DFT results

ZnO:Mn (P63mc, [Mn] = 1.2×10²¹ cm⁻³, 2.78% of Zn sites), neutral dopants in a periodic supercell, undoped r2SCAN lattice parameters, without SOC / LAK on r2SCAN geometries (remark: not checked against measurements) / calculated mean energy of the second-lowest majority-spin Mn d level in the gap (above the valence band edge): 0.86 eV / calculated bottom of the second-lowest majority-spin Mn d level in the gap (above the valence band edge): 0.77 eV / calculated top of the second-lowest majority-spin Mn d level in the gap (above the valence band edge): 0.95 eV / filling of the second-lowest majority-spin Mn d level in the gap: 100 % / share on Mn of the second-lowest majority-spin Mn d level in the gap: 67 %
Fd-3m Si_(1−x)Mn_x with x = 1.56% (7.7×10²⁰ substitutional Mn atoms per cm³), neutral dopant in a -43m configuration, repeated periodically, cell clamped at the dopant-free r2SCAN lattice, SO coupling ignored / LAK on r2SCAN geometries (remark: not checked against measurements; the valence band edge is ill-defined) / calculated mean energy of the second-lowest majority-spin Mn d level in the gap (above the valence band edge): 0.63 eV / calculated bottom of the second-lowest majority-spin Mn d level in the gap (above the valence band edge): 0.51 eV / calculated top of the second-lowest majority-spin Mn d level in the gap (above the valence band edge): 0.78 eV / filling of the second-lowest majority-spin Mn d level in the gap: 1.0 % / share on Mn of the second-lowest majority-spin Mn d level in the gap: 29 %